{"formula": "YScAg₄", "sg": "Cmmm, No. 65", "xc": "r2SCAN+rVV10", "V/N [A^3/atom]": 20}
{"formula": "Ta₂NbN₃", "sg": "P6₃/mmc, No. 194", "xc": "GGA-PBEsol", "density of states within about 0.4 eV of the Fermi energy [states/eV per atom]": 0.272}
{"formula": "Rh2Al3", "sg": "P-3m1", "xc": "r²SCAN", "V/N [A^3/atom]": 15}
{"formula": "FrRbO₄", "sg": "C2/m, No. 12", "xc": "MS0", "density of states within about 0.2 eV of the Fermi energy [states/eV per atom]": 2.007}
{"formula": "Mg3Y2Au4", "sg": "P-3m1", "case": "(10-10) surface, 8.2 Å film", "xc": "optB88-vdW", "vacuum work function [eV]": 3.1}
{"formula": "Sr2CuO3", "sg": "Immm", "case": "V substituting for Sr, 1 in 10", "xc": "r²SCAN", "remark": "doubtful: the cells may be in different spin or electronic states, so their differences needn't come from the stated change", "substitution energy [eV]": 0.9}
{"formula": "Mg₄Zn₄S₅Te₃", "sg": "P3m1, No. 156", "case": "Br_S defect (site 3 of 5), on 1 of 15 sublattice sites", "xc": "GGA-PBEsol", "substitution energy [eV]": 1.0}
{"formula": "Cd₇Se₅Te₂", "sg": "R3m, No. 160", "xc": "HSE", "calculated widest gap in the density of states around EF [eV]": 0.927, "calculated E_gap (HOMO-LUMO) [eV]": 0.927}
{"formula": "(112̄0) CaHg₂ surface", "sg": "P6/mmm, No. 191", "case": "12.2 Å thin film", "xc": "GGA-PBEsol", "vacuum work function [eV]": 3.9}
{"formula": "A15 Ti₃Ir", "xc": "vdW-DF", "density of states within about 0.4 eV of the Fermi energy [states/eV per atom]": 1.365}
{"formula": "CuNbSe₃", "sg": "R3̄, No. 148", "xc": "PBEsol+DMFT", "maximum long-time d-shell magnetic moment in the paramagnetic phase [Bohr magnetons]": 0.098, "max. d-shell μ_inst [Bohr magnetons]": 1.696, "mass enhancement m*/m": 1.045}
{"formula": "Ru2Pt3", "sg": "R-3m", "case": "(10-11) surface, 7.0 Å film", "xc": "HSE", "calculated VBM–CBM gap [eV]": 0.0}
{"formula": "Pt₃Cu₄", "sg": "R3, No. 146", "case": "Co_Cu defect (site 1 of 2), on 1 of 16 sublattice sites", "xc": "r²SCAN", "density of states within about 0.4 eV of the Fermi energy [states/eV per atom]": 0.616, "spin polarization ratio near the Fermi energy [%]": -7.55, "net spin magnetisation per cell [Bohr magnetons]": 2.948, "maximum local spin moment [Bohr magnetons]": 2.145}
{"formula": "Ag₃AuAl₂", "sg": "Amm2, No. 38", "xc": "MACE-MPA-0 (machine-learned potential)", "V/N [A^3/atom]": 17}
{"formula": "Ca₂PtAu", "sg": "Fm3̄m, No. 225", "case": "Na_Ca defect, on 1 of 16 sublattice sites", "xc": "r²SCAN", "substitution energy [eV]": 1.1}
{"formula": "PdAgF₄", "sg": "P2₁/c, No. 14", "case": "neutral Pd_Ag defect, calculated in a cell of 24 atoms", "xc": "GGA-PBEsol", "density of states within about 0.4 eV of the Fermi energy [states/eV per atom]": 0.466}